According to scalar-relativistic CCSD(T), the Kr + Zr system (two neutral atoms in free space) (lowest electronic state found, relative to the separated-atom limit) (remark: not checked against measurements) has an interaction energy (2.6 Å apart) of 0.617 eV, an interaction energy (2.8 Å apart) of 0.374 eV and an interaction energy (3 Å apart) of 0.260 eV.

At the scalar-relativistic ωB97M-V level, the Cr + Ru system (two neutral atoms in free space) (lowest electronic state found, relative to the separated-atom limit) (remark: not checked against measurements) shows an interaction energy (0.25 Å apart) of 10761.1 eV, an interaction energy (0.3 Å apart) of 7032.4 eV, an interaction energy (0.35 Å apart) of 4700.8 eV, an interaction energy (0.4 Å apart) of 3278.9 eV, an interaction energy (0.45 Å apart) of 2351.6 eV and an interaction energy (0.5 Å apart) of 1725.1 eV.